How well do first-principles methods describe PtHgF6 (R-3)?

Lattice constant a. Calculations give 5.148 Å with DFT-PBEsol, 5.127 Å with DFT-r2SCAN and 5.3 Å with DFT-HSE06. In the lab it is 5.132 Å (LiSbF6 type) and 5.13 Å (LiSbF6 type, powder).

Density. Calculations give 7.46 g/cm³ with DFT-PBEsol, 7.76 g/cm³ with r²SCAN+rVV10, 6.87 g/cm³ with DFT-PBE, 7.028 g/cm³ with DFT-HSE06 and 7.49 g/cm³ with DFT-r2SCAN. In the lab it is 7.55 g/cm³ (LiSbF6 type, powder).

Lattice constant c. Calculations give 14.85 Å with DFT-HSE06 and 14.9 Å with DFT-r2SCAN. Experiment gives 14.81 Å (LiSbF6 type, powder).